Calculated properties

harmonic transition-state theory on RPBE//rev-vdW-DF2 gives the dissociation of adsorbed BN into adsorbed B and N on Si-terminated TaSi2(10-12) (remark: the surface itself rearranges) a log10 of the backward rate constant in s⁻¹ (300 °C, per site at unit coverages) of 4.3.
DFT-PBEsol predicts that a supported Rh_2 cluster on θ-TaN(0001) terminated by a complete NH layer at the next N positions (most stable 3D or vertical isomer) (remark: an idealized termination) has a shortest Rh-Rh distance within the cluster of 2.26 Å, a shortest distance to a surface N atom of 2.04 Å, a net Bader charge on the cluster of 0.11 e, a net Hirshfeld spin moment on the cluster of 2.1 μB and an adhesion energy against the free cluster frozen in this shape (positive if bound) of 1.88 eV.
PBE0-D3(BJ)//ωB97X-D3(BJ) gives the gas-phase dissociation Fe(CO)3(NCMe) → Fe(CO)2(NCMe) + CO (NCMe: acetonitrile) (remark: not checked against measurements; a ground state's spin is unsure) a bond dissociation energy at 0 K of 1.47 eV.
ωB97M-V//ωB97X-D3(BJ) gives gaseous SiF(NHMe) (name: fluoro(methylamido)silicon) a ground-state spin multiplicity of 1.
transition-state theory on rev-vdW-DF2//r2SCAN+rVV10 predicts that the reaction N-H* + Ge2H6 → N-GeH3* + GeH4 on amorphous Si2N2O with 1.7 NH2, 3.4 OH and 3.4 NH per nm² (1.18 nm² cell, gas at 10 Pa) (remark: this method missed its lab check on sticking probabilities; a higher saddle may lie on the way; an approximate top, which may be no true saddle; its edge-sharing tetrahedra may be unusually reactive; one patch of a glass that a learned potential made; the slab has a lower form; with estimated vibrations) has a Arrhenius activation energy of the reaction from the adsorbed state (250 °C) of 1.61 eV, a log10 of the rate constant of the reaction from the adsorbed state in s⁻¹ (250 °C) of -3.6, a log10 of the reverse rate constant in s⁻¹ (250 °C) of 0.6 and a log10 of the reaction probability per collision (250 °C) of -16.7.
ωB97X-D3(BJ) predicts that the gas-phase silylation reaction TiCl4 + Si2Cl6 → Ti(SiCl3)Cl3 + SiCl4 has a Ti-Cl distance (reacting bond in the first reactant) of 2.16 Å, a Ti-Cl Mayer bond order (reacting bond in the first reactant) of 1.20, a Hirshfeld charge on the Ti in the first reactant of 0.42 e, a Si-Si distance (reacting bond in the second reactant) of 2.31 Å, a Si-Si Mayer bond order (reacting bond in the second reactant) of 0.90 and a Hirshfeld charge on the Si at the reaction site in the second reactant of 0.24 e.
hybrid DFT (HSE06) gives a cobalt interstitial in boron nitride (F-43m, cubic) a distance from the Co atom to its nearest neighbour, B (charge +2) of 1.80 Å, a distance from the Co atom to its nearest neighbour, B (charge +1) of 1.76 Å, a distance from the Co atom to its nearest neighbour, N (charge 0) of 1.76 Å and a distance from the Co atom to its nearest neighbour, N (charge -1) of 1.69 Å.
ωB97X-D3(BJ) predicts that the gas-phase reaction HF + cyclo[NHSiH2NHSiH2] → NH2SiH2NHSiH2F (second reactant: a molecular model of a silazane ring of two Si; surface modeled: silicon nitride) has a H-F distance (broken bond, in the product) of 4.10 Å, a H-F Mayer bond order (broken bond, in the product) of 0.00, a H-N distance (new bond in the product) of 1.01 Å, a H-N Mayer bond order (new bond in the product) of 0.95, a Si-F distance (new bond in the product) of 1.61 Å and a Si-F Mayer bond order (new bond in the product) of 1.06.
r2SCAN+rVV10 gives Hf(NEtMe)4 adsorbed on Si(100)-(2×1), with one OH and one H on each dimer, and every OH on the same side of the row (coverage 0.42 per nm², reacted: HfC12H33N4 (with H from the surface, on O)) (remark: not checked against measurements; other products may be lower) a reactive adsorption energy from the gas (negative if exothermic) of -2.50 eV.
r2SCAN+rVV10 predicts that the band of the In-O stretch of OH bonded to Hf and In (mixed with the skeletal bend at Hf bonded to three Cl and two O; skeletal bend at OH bonded to three In; one mode per cell) at the reacting site after the step O-H* + HfCl4 → O-HfCl3* + HCl on hydroxylated cubic bixbyite In2O3(111) at a bridging OH coverage of 3.4 per nm² (cell area 1.8 nm²) (remark: the product may have lower forms) has a mean length of the stretching bonds of 2.178 Å and a Cartesian force constant between the bond's two atoms (along the bond) of 5.6 eV/Å².
PBE0-D3(BJ)//ωB97X-D3(BJ) predicts that gaseous RuO2Br2⁻ (doublet, anion of: dibromodioxoruthenium) has an electronic energy of the quartet relative to the doublet of 0.16 eV.
ωB97M-V//ωB97X-D3(BJ) gives gaseous AlH2(OH2) (name: aquadihydridoaluminium) (remark: not checked against measurements) a vertical ionization energy of 6.58 eV, an adiabatic ionization energy of 5.45 eV, an adiabatic electron affinity (the anion is in loosely held pieces) of 1.01 eV and an anion vertical detachment energy (the anion is in loosely held pieces) of 1.92 eV.